| crystal | case | functional | remark | barrier to jump into a neighbouring Ru vacancy [eV] |
|---|---|---|---|---|
| Y at an Ru site in a-Ru46W28N26 | sample mean, one value per site | PBEsol on r²SCAN geometries | not checked against measurements; a learned potential made the glass; the glass settled further at some sites; only 1 site gave a value; sites were chosen for an easy hop of the host's atom | 0.40 |